formula & case & theory & remark & result \\
\hline
Sc-decorated (101̄1)[12̄10] symmetric tilt grain boundary in hcp Ru & substitutional at Ru site, 1.52 solute atoms/nm² & r2SCAN + Landauer transport & this method missed its lab check on pure metals' clean boundaries; may not be converged & excess specific resistance relative to the clean boundary 0.153 fΩ m²; specific resistance 0.437 fΩ m²; average reflection probability R 41.5 %; G/A (Landauer) 0.9500 ×10¹⁵ S/m² \\
Ag solutes at the coherent Σ3 (112) twin, tilt axis [11̄0], in bcc Mo & substitutional at Mo site, 2.74 solute atoms/nm² & r2SCAN + Landauer transport & this method missed its lab check on pure metals' clean boundaries; may not be converged & excess specific resistance relative to the clean boundary 0.151 fΩ m²; specific resistance 0.811 fΩ m²; average reflection probability R 49.3 %; G/A (Landauer) 0.6079 ×10¹⁵ S/m² \\
Σ = 13 (431)[1̄11] symmetrical tilt grain boundary decorated with cobalt in face-centred cubic Cu & substitutional at Cu site, 3.07 solute atoms/nm² & LDA + Landauer transport & the same calculation in r2SCAN missed its lab check on pure metals' clean boundaries; the functionals differ widely on the added resistance; what a magnetic solute adds depends strongly on the functional; may not be converged & excess specific resistance relative to the clean boundary 0.305 fΩ m²; specific resistance 0.442 fΩ m²; average reflection probability R 33.9 %; G/A (Landauer) 0.7668 ×10¹⁵ S/m² \\
C at the symmetric Σ11 (113)[11̄0] tilt GB in face-centered cubic Rh & at interstitial sites, 2.78 atoms nm⁻² of solute & LAK + Landauer transport & the same calculation in r2SCAN missed its lab check on pure metals' clean boundaries & excess specific resistance relative to the clean boundary 0.045 fΩ m²; specific resistance 0.231 fΩ m²; average reflection probability R 35.5 %; G/A (Landauer) 1.538 ×10¹⁵ S/m² \\
Si_Al defect at the Σ9 (221)[11̄0] symmetric tilt GB in CsCl-type RuAl & solute concentration per unit boundary area: 1.25 nm⁻² & PBEsol + Landauer transport & the same calculation in r2SCAN missed its lab check on pure metals' clean boundaries; may not be converged & excess specific resistance relative to the clean boundary -0.021 fΩ m²; specific resistance 0.798 fΩ m²; average reflection probability R 52.4 %; G/A (Landauer) 0.6564 ×10¹⁵ S/m² \\
Σ75 52.2° asymmetric (3 4̄ 0)/(2 1̄1 10) GB in fcc Ir with segregated O & lowest-lying configuration found, 5.41 solute atoms nm⁻² & PBEsol + Landauer transport & the same calculation in r2SCAN missed its lab check on pure metals' clean boundaries; the solute changed the boundary's structure; a lower structure may exist & excess specific resistance relative to the clean boundary 0.113 fΩ m²; specific resistance 0.686 fΩ m²; average electron reflection coefficient, incident from the (3 4̄ 0) grain 58.7 %; average electron reflection coefficient, incident from the (2 1̄1 10) grain 58.1 %; G/A (Landauer) 0.8511 ×10¹⁵ S/m² \\